[r²SCAN+rVV10] Ag3Sn5P6 (I-43m): cell volume per atom = 22.9 Å³/atom
[r²SCAN+rVV10] DyHS (P4/nmm): mass density = 7.17 g/cm^3, energy relative to competing phases = 82 meV per atom
[r²SCAN+rVV10] Ba2Sr3P3H (Cm): mass density = 4.04 g/cm^3, E_coh = 3.78 eV per atom
[r2SCAN] Ba2YGa (Cmcm): total magnetic moment per atom = 0.00 Bohr magnetons per atom
[r2SCAN] BaGa4O7 (C2/c): cell volume per atom = 15.0 Å³/atom
[harmonic phonons in HSE06 (as a correction to r²SCAN's)] molybdenum dinitride (P-6m2): average vibrational frequency calculated with the HSE06 hybrid functional = 569 1/cm, zero-point vibrational energy calculated with HSE06 = 105.8 meV per atom, HSE06 frequency of the softest primitive-cell-doubling mode (negative values denote imaginary frequencies) = 166 1/cm, phonon ω_max (HSE06) = 1161 1/cm
[r2SCAN] YReCo (Imma): cell volume per atom = 17.3 Å³/atom
[r2SCAN] Sr3PbO4 (Fmm2), (101) face: E_surf = 0.60 J m⁻²
[HSE06] pirquitasite (silver zinc tin sulfide) (I-4): calculated E_gap = 1.64 eV
[r2SCAN] LiInSb4 (Pnma): compression modulus = 24 GPa
[Boltzmann equation in PET-MAD, on a structure that the potential relaxed and DFT didn't] Ba3Si4S (I4/mcm), temperature: 300: fractional contribution of the wave-like channel to κ_ph at room temperature from the BTE using a machine-learning potential (MLP) = 5.47 %, τ_4ph⁻¹/τ_tot⁻¹ for heat-carrying phonons at room temperature (machine-learned potential, Boltzmann equation) = 9.9 %, Λ_50 at room temperature (phonon BTE, MLIP) = 22.0 nm, phonon thermal conductivity along a at room temperature from the BTE with MLIP force constants = 1.83 W/(m·K), MLIP-based phonon thermal conductivity in the b direction at room temperature from Boltzmann transport theory = 1.83 W/(m·K), MLIP-based BTE lattice thermal conductivity along c at room temperature = 1.93 W/(m·K)
[r2SCAN] Sr2(O2)F2 (C2/m): cell volume per atom = 15.5 Å³/atom
[r²SCAN, on the structure from HSEsol] LiCaBr3Cl2 (Pnma): ε_∞ (r2SCAN) = 4.17
[AMSET without the carriers' screening of phonons (r²SCAN's bands fitted to HSE06's, with spin-orbit coupling)] GeSbTe (P3m1), temperature: 300, bands: hse06, carriers: electrons, doping: 19: Seebeck coefficient calculated with AMSET at room temperature and an electron concentration of 10¹⁹ cm⁻³ = -186 uV/K, (S²σ)_max along the best-performing axis (n-type, T = 300 K, AMSET) = 76.0 μW/(cm K²), n-type power factor anisotropy at room temperature (AMSET, best-axis peak over worst-axis value at the same doping) = 1.6
[r²SCAN+rVV10] Ta5Se8 (P63/mmc): shear modulus G = 62 GPa, Young's modulus of elasticity = 152 GPa
[r2SCAN] indium monoxide (I4/mmm): mass density = 5.98 g/cm^3